First-principles data

When MnFeCr10N12 (P4mm) is calculated with r2SCAN, the net spin moment is 0.00 Bohr magnetons per atom. We ran PBEsol on an interstitial helium atom in rock-salt SrO and found that its binding energy for single-He insertion is -1.17 eV, its volume change on inserting one He atom is 5.1 Å³ and its change in total magnetic moment of the cell on adding one He atom is 0.00 μ_B. We ran r2SCAN on a (20-21)-oriented surface of MgPtSi (P-62m) and found that its workfunction is 4.21 eV. When Al2SbAs (Pmn21) is calculated with r²SCAN+rVV10, the net spin moment is 0.00 Bohr magnetons per atom.